With AM05, we obtain for Mg substituting for Zn (site 2 of 2) in Pd12Zn3Bi (P4/mmm) (1 in 6) a density of electronic states g(E) within roughly 0.4 eV on either side of the Fermi level of 0.769 states/eV per atom.

Calculations on As4BaGa2MgSr (Cm) with r2SCAN (remark: doubtful: the gap is so narrow that the bands may be crossed or inverted) yield a theoretical E_g of 0.04 eV.